## trigonal CaZn$_2$As$_2$(0001)/trigonal ZrSe$_2$(0001) interface
r2SCAN+rVV10 with HSE06 band edges results
valence offset (film less substrate): 0.742 eV
conduction offset (film less substrate): 1.11 eV

## cubic GaAs(110) with a rhombohedral RbIO$_3$(11$\bar{2}$0) overlayer
r2SCAN+rVV10 results
work of separation: 0.469 J/m²
shortest distance across: 1.72 Å
interface dipole: -0.922 eV

## cubic Rb$_2$Se(111)/hexagonal WSe$_2$(0001) interface
r2SCAN+rVV10 with HSE06 band edges results
valence offset (film less substrate): 0.639 eV
conduction offset (film less substrate): 1.85 eV

## cubic Nb$_3$Te(110) contact on orthorhombic ZrO$_2$(110)
r2SCAN+rVV10 with HSE06 band edges results
remark: this method failed a lab check: a barrier's change between two metals on one substrate
electron barrier: 1.21 eV
hole barrier: 4.29 eV

## cubic Cu(100) with a cubic ErMg(100) overlayer
r2SCAN+rVV10 results
work of separation: 2.86 J/m²
shortest distance across: 2.58 Å
contact potential: -1.48 eV

## cubic CaSe(100)/cubic GaAs(110) interface
r2SCAN+rVV10 with HSE06 band edges results
valence offset (film less substrate): -0.00249 eV
conduction offset (film less substrate): 1.54 eV

## P21/c Ca3WO6(001) on F-43m GaAs(100), fit 2
r2SCAN+rVV10 with HSE06 band edges results
valence offset (film less substrate): -3.53 eV
conduction offset (film less substrate): -0.216 eV

## PtS$_2$/HfNI bilayer
r2SCAN+rVV10 with HSE06 band edges results
electron barrier from the lower sheet into the upper: -0.369 eV